Calculated properties

Crystal; System; Method; Remark; Result
a-InGaZnO (In:Ga:Zn = 10:1:1); "In atom (bonded to 5 O; to 6 O without the defect; 2.80 Å from the defect) at an O vacancy holding one H (charge -1; as H on metal; the missing O was bonded to 3 In and 1 Ga; nearest metals In at 1.8 Å, Ga at 1.9 Å, In at 2.4 Å, In at 2.8 Å and In at 3.4 Å)"; HSE06 on r2SCAN geometries; "such values missed their lab check, which had only other elements; a learned potential made the glass; it may ionize in a larger cell; metals trap two of the electrons, and in HSE06 such forms are almost never as stable as charge +1"; quadrupole coupling C_Q of ¹¹⁵In 324 MHz
amorphous InGaZnO4 generated with a cooling rate of 3 K/ps; "In atom (bonded to 5 O; 3.61 Å from the defect) at an O vacancy with one H 3.4 Å away (charge -1; as H on metal; the missing O was bonded to 2 Ga and 2 Zn; the metals nearest to the vacant site are Zn at 1.3 Å, Zn at 1.6 Å, Ga at 2.3 Å, In at 2.8 Å and Ga at 3.2 Å)"; HSE06 on r2SCAN geometries; "such values missed their lab check, which had only other elements; a learned potential made the glass; it may ionize in a larger cell; metals trap two of the electrons, and in HSE06 such forms are almost never as stable as charge +1"; quadrupole coupling C_Q of ¹¹⁵In 230 MHz
amorphous In-Ga-O with In:Ga = 1:2; "In atom (bonded to 6 O; 2.63 Å from the defect) at interstitial H (charge +1; as a hydroxyl; nearest metals Ga at 2.3 Å, In at 2.4 Å, In at 2.6 Å, Ga at 2.7 Å and In at 2.9 Å)"; LAK on r2SCAN geometries; "such values missed their lab check, which had only other elements; a learned potential made the glass"; quadrupole coupling C_Q of ¹¹⁵In -140 MHz
amorphous In-Zn oxide (In:Zn = 2:1); "In atom (with a share of the trapped electrons; neighbours O at 2.07, 2.40, 2.41 and 2.46 Å; nearest metal In at 3.00 Å; 1.59 Å from the defect) at an O vacancy (charge 0; the missing O was bonded to 3 In and 1 Zn; nearest metals In at 1.6 Å, In at 2.1 Å, In at 2.4 Å, Zn at 2.7 Å and In at 3.7 Å)"; r2SCAN; "such values missed their lab check, which had only other elements; a learned potential made the glass; it may ionize in a larger cell"; "quadrupole coupling C_Q of ¹¹⁵In -429 MHz; field-gradient asymmetry η 0.13"
amorphous In-Ga-O with In:Ga = 2:1; "In atom (bonded to 4 O and 1 H; to 5 O without the defect; 1.84 Å from the defect) at an O vacancy holding one H (charge +1; as H on metal; the missing O was bonded to 2 In and 1 Ga; nearest metals In at 1.9 Å, Ga at 2.0 Å, In at 2.5 Å, In at 3.4 Å and In at 3.4 Å)"; LAK on r2SCAN geometries; "such values missed their lab check, which had only other elements; a learned potential made the glass"; quadrupole coupling C_Q of ¹¹⁵In -281 MHz
amorphous In-Zn-O with In:Zn = 1:1; "In atom (bonded to 6 O; 3.65 Å from the defect) at an O vacancy (charge 0; the missing O was bonded to 2 In and 2 Zn; nearest metals Zn at 1.7 Å, In at 1.8 Å, In at 2.1 Å, Zn at 2.3 Å and Zn at 3.0 Å)"; r2SCAN; "such values missed their lab check, which had only other elements; a learned potential made the glass"; "quadrupole coupling C_Q of ¹¹⁵In 163 MHz; field-gradient asymmetry η 0.46"
a-InGaZnO (In:Ga:Zn = 3:2:1); In atom (bonded to 5 O at 2.08 to 2.37 Å), quenched structure 7, no defects; r2SCAN; "such values missed their lab check, which had only other elements; a learned potential made the glass"; "quadrupole coupling C_Q of ¹¹⁵In 275 MHz; field-gradient asymmetry η 0.82"
amorphous In-Ga-Zn oxide (In:Ga:Zn = 1:4:1); "In atom (bonded to 6 O; 2.26 Å from the defect) at an O vacancy holding one H (charge -1; as H on metal; the missing O was bonded to 1 In, 2 Ga and 1 Zn; nearest metals Ga at 1.7 Å, Zn at 2.1 Å, In at 2.3 Å, Ga at 2.6 Å and Ga at 3.4 Å)"; LAK on r2SCAN geometries; "such values missed their lab check, which had only other elements; a learned potential made the glass; metals trap two of the electrons, and in HSE06 such forms are almost never as stable as charge +1; includes a lasting rearrangement of the glass"; quadrupole coupling C_Q of ¹¹⁵In 149 MHz
a-InGaZnO (In:Ga:Zn = 2:3:1); In atom (bonded to 6 O at 2.08 to 2.40 Å), quenched structure 7, no defects; HSE06 on r2SCAN geometries; "such values missed their lab check, which had only other elements; a learned potential made the glass"; quadrupole coupling C_Q of ¹¹⁵In 197 MHz
amorphous In-Ga-O with In:Ga = 3:1; "In atom (bonded to 5 O; to 6 O without the defect; 2.57 Å from the defect) at an O vacancy holding one H (charge -1; as H on metal; the missing O was bonded to 2 In and 2 Ga; nearest metals Ga at 1.8 Å, In at 2.3 Å, In at 2.6 Å, Ga at 3.4 Å and Ga at 3.5 Å)"; HSE06 on r2SCAN geometries; "such values missed their lab check, which had only other elements; a learned potential made the glass; the structure isn't a minimum in HSE06; it may ionize in a larger cell; metals trap two of the electrons, and in HSE06 such forms are almost never as stable as charge +1; includes a lasting rearrangement of the glass; the sign means little, as η is near 1"; quadrupole coupling C_Q of ¹¹⁵In 223 MHz
amorphous In2O3; "In atom (bonded to 6 O; 2.74 Å from the defect) at interstitial H (charge -1; as a hydroxyl; nearest metals In at 2.6 Å, In at 2.7 Å, In at 2.7 Å, In at 2.9 Å and In at 2.9 Å)"; LAK on r2SCAN geometries; "such values missed their lab check, which had only other elements; a learned potential made the glass; metals trap two of the electrons, and in HSE06 such forms are almost never as stable as charge +1; includes a lasting rearrangement of the glass; the sign means little, as η is near 1"; quadrupole coupling C_Q of ¹¹⁵In -86 MHz
a-InGaZnO (In:Ga:Zn = 5:1:3); In atom (bonded to 5 O at 2.07 to 2.15 Å), quenched structure 5, no defects; r2SCAN; "such values missed their lab check, which had only other elements; a learned potential made the glass"; "quadrupole coupling C_Q of ¹¹⁵In 202 MHz; field-gradient asymmetry η 0.65"
amorphous In-Zn-O with In:Zn = 5:1; "In atom (bonded to 5 O; 3.69 Å from the defect) at interstitial H (charge -1; as H on metal; nearest metals In at 1.8 Å, In at 1.9 Å, In at 3.0 Å, In at 3.5 Å and Zn at 3.6 Å)"; HSE06 on r2SCAN geometries; "such values missed their lab check, which had only other elements; a learned potential made the glass; usually not the lowest form at this charge"; quadrupole coupling C_Q of ¹¹⁵In 229 MHz
a-InGaZnO (In:Ga:Zn = 4:1:1); "In atom (bonded to 6 O; 3.97 Å from the defect) at interstitial H (charge +1; as a hydroxyl; nearest metals Zn at 2.5 Å, In at 2.6 Å, In at 2.6 Å, In at 3.3 Å and Zn at 3.4 Å)"; HSE06 on r2SCAN geometries; "such values missed their lab check, which had only other elements; a learned potential made the glass; the sign means little, as η is near 1"; quadrupole coupling C_Q of ¹¹⁵In 247 MHz
amorphous In-Zn oxide (In:Zn = 1:3); "In atom (bonded to 5 O; to 6 O without the defect; 2.57 Å from the defect) at an O vacancy (charge 0; the missing O was bonded to 1 In and 3 Zn; nearest metals Zn at 1.6 Å, Zn at 1.8 Å, Zn at 1.8 Å, In at 2.6 Å and Zn at 3.1 Å)"; LAK on r2SCAN geometries; "such values missed their lab check, which had only other elements; a learned potential made the glass"; quadrupole coupling C_Q of ¹¹⁵In 148 MHz
a-InGaZnO (In:Ga:Zn = 1:2:1); "In atom (bonded to 5 O; to 6 O without the defect; 2.31 Å from the defect) at an O vacancy holding one H (charge -1; as H on metal; the missing O was bonded to 2 In and 1 Ga; nearest metals Zn at 1.6 Å, Ga at 1.7 Å, In at 2.3 Å, In at 2.5 Å and In at 3.7 Å)"; r2SCAN; "such values missed their lab check, which had only other elements; a learned potential made the glass; metals trap two of the electrons, and in HSE06 such forms are almost never as stable as charge +1; the sign means little, as η is near 1"; "quadrupole coupling C_Q of ¹¹⁵In 58 MHz; field-gradient asymmetry η 0.93"